First-principles data

## (001)Si/SiO2 structure (model no. 2), Si atom (bonded to 1 H at 1.50 Å, 2 O at 1.64 Å and 1 Si at 2.28 Å; bonded to the added H; 0.5 Å into the amorphous SiO2 from the interface) at interstitial H (charge 0; spin moment 1 μB; 0.1 Å into the Si from the interface) in a stack
PBEsol ΔSCF on HSE06 geometries results
remark: atoms' shifts narrowly missed their lab check; one small model of the interface; the mean of any spin-split line; the frozen core made Si's shifts 12% too large in test molecules
core-level Si 2p binding-energy shift (relative to the same atom without the defect): -0.12 eV